- Ba2SrZr2HfO9 (space group P-3m1): AM05 (remark: doubtful: it includes the strain energy of another functional's geometry) ΔEf -3.41 eV per atom
- LaNdBiO2 (space group P4/mmm): DFT-PBEsol ΔEf -2.67 eV per atom
- Y8FeSb3Te4 (space group R-3m): MACE-MPA-0 (machine-learned potential) ΔEf -1.10 eV per atom
- dry ice (CO2), at 1.5 GPa: GW (G0W0 from PBE) theoretical Eg 10.62 eV
- TaNbInC (space group P-3m1): DFT (LDA) density of states within about 0.2 eV of the Fermi energy 0.437 states/eV per atom
- Sr3Sb2O8 (space group R-3m), biaxially strained by -1% in the (0001) plane: PET-OMAD-S (machine-learned potential) energy relative to the unstrained structure 1.080 meV/atom, mean biaxial stress (tension positive) -1.127 GPa
- LaAu2 (space group Cmmm): DFT-HSE06 theoretical Eg 0.00 eV
- HfSnGe2O8 (space group C2/m): DFT-HSE06 theoretical minimum vertical band gap 3.725 eV